Q: What does SevenNet-0 (machine-learned potential) give for cubic Sc$_6$TaSbO$_2$ (space group Fm-3m)?
A: The lowest zone-center optical phonon frequency (negative if imaginary) is -227.0 cm-1.

Q: What does GGA-PBEsol give for tetragonal strontium gold silicide SrAu$_2$Si$_2$ (space group I4/mmm) (keeping the LaAu$_2$Si$_2$ lattice)?
A: The lowest zone-center optical phonon frequency (negative if imaginary) is 60.20 cm-1.

Q: What does LDA give for tetragonal In$_3$PAs$_2$ (space group I-4m2)?
A: The lowest zone-center optical phonon frequency (negative if imaginary) is 49.47 cm-1.

Task: estimate the r2SCAN+rVV10 result for rhombohedral InGeSbSe$_4$ (space group R3m) (applied [11-20]–[0001] shear of +4.5%).
Answer: lowest zone-center optical phonon frequency (negative if imaginary) 30.61 cm-1

Q: What does GGA-PBEsol give for SrGeTeO6 (space group P312)?
A: The lowest zone-center optical phonon frequency (negative if imaginary) is 123.9 cm-1, the orientation-averaged phonon thermal conductivity at 300 K is 8.445 W/m·K, the lattice thermal conductivity perpendicular to the c axis at 300 K is 10.30 W/m·K, the κ$_L$,c(300 K) is 4.726 W/m·K and the direction-averaged lattice contribution to the thermal conductivity at 300 K with every element isotopically pure is 8.579 W/m·K.

Task: estimate the HSE result for L12 FePt$_3$ (space group Pm-3m) (+1.5% uniaxial deformation along [110]) (remark: not the ground state).
Answer: lowest zone-center optical phonon frequency (negative if imaginary) 106.7 cm-1

Task: estimate the PET-OMat-S (machine-learned potential) result for L12 Ni3Co (space group Pm-3m) (+0.8% biaxial strain in the (001) plane).
Answer: lowest zone-center optical phonon frequency (negative if imaginary) 192.0 cm-1

Task: estimate the MACE-MPA-0 (machine-learned potential) result for ZnTiTa (space group P4/nmm).
Answer: lowest zone-center optical phonon frequency (negative if imaginary) 77.61 cm-1

Task: estimate the r2SCAN+D3(BJ)-ATM result for Y2ZnGeN4 (space group I-4).
Answer: lowest zone-center optical phonon frequency (negative if imaginary) 154.1 cm-1, average ε$_∞$ 6.128, zero-frequency electronic refractive index (directional average) 2.475 and Δn (n$_e$ − n$_o$) -0.017

Q: What does PET-OMAD-S (machine-learned potential) give for tetragonal TlAlPAs (space group P-4m2)?
A: The lowest zone-center optical phonon frequency (negative if imaginary) is 34.63 cm-1.

Task: estimate the GGA-PBEsol result for chalcopyrite ZnSnSb$_2$ (+2.4% equibiaxial strain in (001)).
Answer: lowest zone-center optical phonon frequency (negative if imaginary) 44.49 cm-1

Q: What does PET-OMat-S (machine-learned potential) give for Ti3Sn (space group Cmcm)?
A: The lowest zone-center optical phonon frequency (negative if imaginary) is 44.25 cm-1.

Task: estimate the GGA-PBEsol result for Ba2MnZn2Sb2O2 (space group I4/mmm).
Answer: lowest zone-center optical phonon frequency (negative if imaginary) 46.87 cm-1

Q: What does PET-OMat-S (machine-learned potential) give for TiAgIn (space group P63/mmc)?
A: The lowest zone-center optical phonon frequency (negative if imaginary) is 41.46 cm-1.

Task: estimate the r²SCAN result for YNbO4 (space group I41/amd) (+3% shear strain between [100] and [001]).
Answer: lowest zone-center optical phonon frequency (negative if imaginary) 86.59 cm-1, average ε$_∞$ 3.771 and zero-frequency electronic refractive index (directional average) 1.942

Task: estimate the LDA result for tetragonal Rb$_2$TiCl$_4$Br$_2$ (space group I4/mmm) (+2.4% equibiaxial strain in (001)).
Answer: lowest zone-center optical phonon frequency (negative if imaginary) 30.81 cm-1